First-principles data

GGA-PBEsol run on TaNiP(012) in Pnma, orthorhombic, NSP calculation finished: surface energy = 2.20 J/m2
HSE run on AlSiCN in Pca2₁, orthorhombic finished: calculated band gap = 3.67 eV
HSE run on LaAcN₂ in Pna2₁, orthorhombic finished: calculated least direct gap = 1.59 eV, calculated band gap with spin-orbit coupling = 1.41 eV
r²SCAN run on Ni4PtB2S in I4/mcm finished: volume = 10.3 Å³/atom
HSE run on KLaHf₂O₆ in P2₁/m, monoclinic finished: calculated band gap = 5.22 eV
r²SCAN run on NaSr3LaTi5O15 in I-42m, (101) surface finished: surface energy = 1.33 J/m2
r²SCAN run on ScIn₂(BO₃)₃ in C2/c, monoclinic finished: magnetic moment = 0.00 μB/atom
r²SCAN run on TiTaCo₃Ga in P3m1, trigonal finished: calculated band gap = 0.00 eV
r²SCAN+rVV10 run on ordered Zr₁.₅Ti₁.₅Mo₂Te₁.₅Se₃.₅S₅ in P3, trigonal finished: energy above competing phases = 29 meV/atom, states at Fermi level = 0.11 per eV per atom
r²SCAN+rVV10 run on ZnIn2S4 in P21/m finished: formation energy = -0.82 eV/atom
r²SCAN run on Cs2CrO4 in Pnma finished: density = 4.25 g/cm³, energy above competing phases = -203 meV/atom, cohesive energy = 4.48 eV/atom [lab value: density 4.237 g/cm³ (orthorhombic, 298 K)]
HSE run on Mg₄Zn₃O₇ in P6₃, hexagonal finished: complexity factor of the electrons in HSE06 = 1, electron mass in HSE06, in the lightest direction = 0.33 mₑ, electron mass in HSE06, in the heaviest direction = 0.34 mₑ, assured complexity factor of the electrons in HSE06 = 1, assured density-of-states mass of the electrons in HSE06 = 0.33 mₑ, least vertical distance from the electrons' band to the next, near its edge, in HSE06, up to 5 eV = 3.27 eV